the reaction CCCC* → 2 C2* on Al/Ni-terminated NiAl(110) by r2SCAN+rVV10//rev-vdW-DF2 (remark: not checked against measurements) -> reaction energy (each species adsorbed separately) -0.77 eV
(2×1)-reconstructed Si(100) surface with each dimer atom capped by one F, Si atom (bonded to 3 C and N) of intact adsorbed SiMe3(NMe2), surface coverage 0.85 nm⁻² by PBEsol ΔSCF on r2SCAN+rVV10 geometries (remark: its lab check passed, but had no case like this) -> core-level Si 2p3/2 binding energy (from the vacuum level of the adsorbate-free surface, calibrated to one measured line) 107.17 eV, core-level Si 2p3/2 binding-energy shift (relative to the substrate's own line) 1.53 eV
amorphous 5:1:6 indium-gallium-zinc oxide, O atom (bonded to 2 In and 2 Zn; 3.92 Å from the defect) at interstitial H (charge +1; as a hydroxyl; nearest metals Zn at 2.2 Å, Zn at 2.5 Å, In at 2.6 Å, In at 2.7 Å and Ga at 2.9 Å) by r²SCAN (remark: not checked against measurements; a learned potential made the glass; without the cell's charged background, about 0.2 eV higher per unit of positive charge; with the core hole its sign may differ) -> initial-state O 1s binding-energy shift (relative to its element's mean in the defect-free film) 0.13 eV, initial-state O 1s binding-energy shift (relative to the same atom without the defect) 0.11 eV
gas-phase dissociative ionization e⁻ + MoMeF4 → MoMeF3⁺ + F + 2 e⁻ by CCSD(T)//ωB97X-D3(BJ) (remark: not checked against measurements) -> thermochemical threshold energy at 0 K 12.92 eV
surface reaction Al(N(CH3)2)3Cl(ads) → Al(N(CH3)2)2Cl(ads) + N(CH3)2(ads) on Al3Sc(111) with mixed Al/Sc termination by harmonic transition-state theory on r2SCAN+rVV10//rev-vdW-DF2 (remark: the same calculation in rev-vdW-DF2 missed its lab check on barriers) -> log10 of the forward rate constant in s⁻¹ (200 °C) 7.5, log10 of the forward rate constant in s⁻¹ (300 °C) 8.6, log10 of the forward rate constant in s⁻¹ (400 °C) 9.4, log10 of the backward rate constant in s⁻¹ (300 °C, per site at unit coverages) 5.9
amorphous In-Ga-Zn oxide (In:Ga:Zn = 1:3:6), O atom (bonded to 1 In, 1 Ga and 2 Zn; to 1 In, 1 Ga and 1 Zn without the defect; 3.38 Å from the defect) at interstitial H (charge -1; as H on metal; nearest metals Zn at 1.7 Å, In at 1.9 Å, Zn at 2.8 Å, Zn at 2.9 Å and Zn at 3.2 Å) by r²SCAN (remark: not checked against measurements; a learned potential made the glass; usually not the lowest form at this charge; without the cell's charged background, about 0.2 eV higher per unit of positive charge; with the core hole its sign may differ) -> initial-state O 1s binding-energy shift (relative to its element's mean in the defect-free film) -0.16 eV, initial-state O 1s binding-energy shift (relative to the same atom without the defect) -0.14 eV
bare 4H-SiC(11-20) by PBEsol ΔSCF on r2SCAN+rVV10 geometries -> core-level Si 2p3/2 binding energy (interior line, about 5 Å deep, from the vacuum level, calibrated to one measured line) 105.57 eV, core-level C 1s binding energy (interior line, about 5 Å deep, from the vacuum level, calibrated to one measured line) 288.10 eV
oxygen vacancy (V_O) close to the interface between amorphous HfO2 and amorphous In3GaZn2O8, 0.0 Å into the amorphous HfO2 from interface 2, total charge 0, reaction: the O vacancy + H2 → 2 H on its cations by HSE06 (remark: one path at one site in one model; may include a change elsewhere in the stack; not checked against measurements) -> energy of the transition state relative to the neutral site alone and H2 in the gas 0.96 eV, energy of the final state relative to the neutral site alone and H2 in the gas 0.15 eV
MoO(OH)Cl2(a) → MoOCl2(a) + OH(a) at the Si-terminated MoSi2(112) surface, tetragonal polymorph by harmonic transition-state theory on rev-vdW-DF2 (remark: this method missed its lab check on barriers) -> log10 of the forward rate constant in s⁻¹ (200 °C) 11.5, log10 of the forward rate constant in s⁻¹ (300 °C) 11.8, log10 of the forward rate constant in s⁻¹ (400 °C) 11.9, log10 of the backward rate constant in s⁻¹ (300 °C, per site at unit coverages) 5.8
anatase-type TiO2–SiO2 superlattice with (001) stacking, fully relaxed P21/m cell, repeat of 2 + 2 cation layers by r2SCAN+rVV10 (remark: not checked against measurements) -> effective coordination number of Ti 5.7, largest displacement of Ti from its ideal site 0.28 Å, largest displacement of O from its ideal site 0.52 Å
polar orthorhombic (Pca21) Hf0.5Zr0.5O2 with Mn on 9.38% of the cation sites and compensating vacancies on 4.69% of the O sites, stress-free, one quasi-random Zr15Hf14Mn3O61 cell by PBEsol -> mean static permittivity (at fixed strain) 25.8, static permittivity along the long axis a (at fixed strain) 21.8, static permittivity along b (at fixed strain) 26.8, static permittivity along the polar axis c (at fixed strain) 28.9
single Ru atom on freestanding 1H-WSe2 monolayer with an Se divacancy formed by removing the top and bottom Se atoms of one column by r2SCAN+rVV10 (remark: not checked against measurements; leaving the opening costs more) -> barrier to pass through the sheet from where it lands 1.85 eV
titanium diboride (TiB2) [P6/mmm], vacancy-mediated Cu diffusion, Ti-site substitutional–vacancy pair, vacancy also on the Ti site by RPBE on r2SCAN geometries (remark: not checked against measurements; an upper bound; activation energies built on it missed their lab check) -> migration barrier (within the (001) plane) 4.54 eV, upper bound on the migration barrier (in all three dimensions) 8.26 eV, top of the highest hop in which the guest moves (above the lowest guest-vacancy pair) 0.61 eV
methylated amorphous SiO2 (a model of SiOCH), with 2.8 Si-CH3 and 1.4 OH per nm², reaction O-H* + AlH3(NMe3) → O-AlH2(NMe3)* + H2 (AlH3(NMe3) = trihydrido(trimethylamine)aluminium), 1.45 nm² cell by r2SCAN+rVV10 (remark: one patch of a glass that a learned potential made; the slab may have a lower form) -> Bader charge of the reacting O atom at the transition state -1.56 e, Bader charge of the reacting Al atom at the transition state 2.40 e
formation of CH3C(O)CC(CH3)O* and H* from acac* on the Mo(110) slab, acac: acetylacetonate by r2SCAN+rVV10//rev-vdW-DF2 (remark: not checked against measurements) -> reaction energy (each species adsorbed separately) -0.54 eV
rhombohedral LaAlO3 [R-3c], As on Al's site, with the pure elements as reservoirs by rev-vdW-DF2 with HSE06 band edges (remark: not checked against measurements) -> formation energy with Fermi level in mid gap 6.11 eV, most stable charge with Fermi level in mid gap 2 e